Simulation summary

LiAg (P4/mmm); DFT-PBE (remark: doubtful: the cell and its end members may not have kept one structure); mixing enthalpy (reference states: Li and Ag, both in space group Fm-3m) -229.2 meV per atom